Simulation summary

TiNbW2N4 in Amm2, neutral W vacancy (site 2 of 2), 24-atom cell, from the pure elements / PBEsol / E_form 0.77 eV
TiAg2K2Se4 in C222, orthorhombic, neutral titanium-on-silver antisite defect (site 2 of 2), 36-atom cell, from the pure elements / SevenNet-l3i5 (machine-learned potential) / E_form -1.21 eV
Ru2Ir9Ni in P4/mmm, neutral Ni vacancy, 48-atom cell, from the pure elements / r²SCAN / E_form 1.67 eV
Ga3Mg6Ba2 in P31m, trigonal, neutral magnesium-on-barium antisite defect, 33-atom cell, from the pure elements / TM (remark: doubtful: it includes the strain energy of another functional's geometry) / E_form 1.94 eV
NiLaSiN in P4/nmm, tetragonal, neutral lanthanum vacancy, 32-atom cell, from the pure elements / r²SCAN (remark: doubtful) / E_form 4.81 eV
SrLaAsS in R3m, neutral S interstitial, 28-atom cell, from the pure elements / HSE06 (remark: doubtful: it includes the strain energy of another functional's geometry) / E_form 0.56 eV
AlPt5 in P-62m, hexagonal, neutral aluminum vacancy, 36-atom cell, Al-rich / r²SCAN / E_form 3.84 eV
CrW3V4 in P4/mmm, tetragonal, neutral chromium-on-vanadium antisite defect (8-fold site), 32-atom cell, from the pure elements / SevenNet-l3i5 (machine-learned potential) / E_form 0.18 eV
ordered PtSe1.8Te0.2 in P1, triclinic, neutral selenium vacancy (site 2 of 9), 30-atom cell, from the pure elements / MACE-MPA-0 (machine-learned potential) (remark: doubtful: it includes the strain energy of another functional's geometry) / E_form 1.48 eV
In5PdZr in P4/mmm, tetragonal, neutral palladium vacancy, 28-atom cell, from the pure elements / PBEsol / E_form 1.43 eV
ordered In0.625Ga0.375Te in I4/mmm, tetragonal, neutral indium vacancy (site 2 of 2), 32-atom cell, from the pure elements / PET-OMat-S (machine-learned potential) / E_form 0.81 eV
ordered Sn0.25Si0.75 in P1, triclinic, neutral tin vacancy (site 2 of 2), 32-atom cell, Sn-rich / SevenNet-0 (machine-learned potential) / E_form 2.05 eV
Hf4C3O in Cmmm, orthorhombic, neutral native carbon interstitial, 32-atom cell, from the pure elements / MS-PBEl (remark: doubtful: it includes the strain energy of another functional's geometry) / E_form 3.76 eV
CoIn6 in P4/mmm, neutral Co vacancy, 28-atom cell, In-rich / r²SCAN / E_form 0.14 eV
CoFe in P-6m2, neutral Co vacancy, 36-atom cell, Co-rich / BEEF-vdW (remark: doubtful: it includes the strain energy of another functional's geometry) / E_form 1.73 eV
ordered PbS0.625Se0.375 in Pmm2, orthorhombic, neutral hydrogen in an interstitial position, 32-atom cell, from the pure elements / r2SCAN+rVV10 / E_form 1.35 eV
Mg2NaKP2 in P4mm, tetragonal, neutral phosphorus vacancy (site 2 of 2), 24-atom cell, from the pure elements / PBEsol (remark: doubtful) / E_form 3.48 eV
TiAg2K2S4 in C222, orthorhombic, neutral oxygen in an interstitial position, 36-atom cell, from the pure elements / r2SCAN+rVV10 (remark: doubtful: it includes the strain energy of another functional's geometry) / E_form -0.83 eV
Ga2In4PAs5 in Pm, monoclinic, neutral arsenic vacancy (site 3 of 5), 24-atom cell, from the pure elements / HSE06 (remark: doubtful: it includes the strain energy of another functional's geometry) / E_form 2.84 eV
Ba2CdTeO6 in Fm-3m, neutral Ba vacancy, 30-atom cell, from the pure elements / r²SCAN / E_form 10.16 eV
In2NP in Cm, neutral In vacancy (site 5 of 6), 36-atom cell, from the pure elements / mBEEF (remark: doubtful: it includes the strain energy of another functional's geometry) / E_form 4.64 eV
In5Sc3 in Cmmm, orthorhombic, neutral scandium-on-indium antisite defect (site 3 of 3), 32-atom cell, Sc-rich / rev-vdW-DF2 (remark: doubtful: it includes the strain energy of another functional's geometry) / E_form -0.33 eV
Cd3STe2 in P3m1, neutral Te vacancy (site 4 of 4), 48-atom cell, from the pure elements / LDA (remark: doubtful: it includes the strain energy of another functional's geometry) / E_form 3.14 eV
CuIrLa2Mg4 in Amm2, orthorhombic, neutral oxygen in an interstitial position, 24-atom cell, from the pure elements / N12 (remark: doubtful: it includes the strain energy of another functional's geometry) / E_form -4.59 eV
CdCaBaSb2 in Cmc21, orthorhombic, neutral antimony-on-cadmium antisite defect, 30-atom cell, from the pure elements / MACE-MPA-0 (machine-learned potential) / E_form 1.04 eV
ordered In0.25Al0.75As in I212121, orthorhombic, neutral arsenic vacancy (next to 4 Al), 32-atom cell, from the pure elements / SevenNet-0 (machine-learned potential) / E_form 3.44 eV
AlCuPdY3Mg3 in P3, trigonal, neutral native yttrium interstitial, 27-atom cell, from the pure elements / HSE06 (remark: doubtful: it includes the strain energy of another functional's geometry) / E_form 2.83 eV
Hf4SnC2Bi in P-6m2, neutral O interstitial, 32-atom cell, from the pure elements / MACE-MPA-0 (machine-learned potential) / E_form -2.61 eV
Ba3LaAu4 in P4/mmm, neutral Au-on-La antisite, 32-atom cell, from the pure elements / PET-OMat-S (machine-learned potential) / E_form 1.27 eV
BaSr2Mg in C2/m, neutral C interstitial, 32-atom cell, from the pure elements / OFR2 (remark: doubtful: it includes the strain energy of another functional's geometry) / E_form 1.27 eV
SrCa2YPt in P4/mmm, neutral Ca-on-Y antisite, 30-atom cell, from the pure elements / PET-MAD-S 1.6 (machine-learned potential) / E_form -0.14 eV
Sr4PtAg in P4/mmm, neutral Pt interstitial, 24-atom cell, from the pure elements / r2SCAN+SOC (remark: doubtful: it includes the strain energy of another functional's geometry) / E_form -1.95 eV